{"formula": "substitutional Sn on an Ga site with added H near the amorphous SiO2/amorphous InGaZnO4 interface", "case": "2.6 Å into the amorphous InGaZnO4 from interface 1", "xc": "HISS", "remark": "one site in one model; not checked against measurements", "reaction energy of passivation with H2 as the atomic reservoir, EF at midgap of amorphous InGaZnO4 (negative if exothermic) [eV]": -1.66}
{"formula": "Si dangling bond (backed by three Si) with added H near the interface of SiO2 on Si(001) (model 3)", "case": "0.9 Å into the Si from interface 2", "xc": "HISS", "remark": "one site in one model; a lower structure may be missing; the same calculation in HSE06 missed its lab check", "passivation reaction energy referenced to molecular H2 (EF at Si mid-gap, negative = exothermic) [eV]": -1.17}
{"formula": "O vacancy with added H near the amorphous Al2O3/amorphous InGaZnO4 interface", "case": "2.4 Å into the amorphous InGaZnO4 from interface 1", "xc": "HISS", "remark": "one site in one model; a nearby site is lower; a lower state of another sort isn't counted; a lower structure may be missing; the passivant doesn't stay bonded at the defect; includes a wider rearrangement of the stack; not checked against measurements", "reaction energy of passivation with H2 as the atomic reservoir, EF at midgap of amorphous InGaZnO4 (negative if exothermic) [eV]": -2.85}